DFT results

VCl5(H2O)⁻ (aq), octahedral coordination, spin doublet
functional: ωB97M-V/SMD//B3LYP-D4 with no outer waters
lowest Wiberg bond order from V to Cl: 0.64
highest Wiberg bond order from V to Cl: 0.86
Wiberg bond order from V to water: 0.24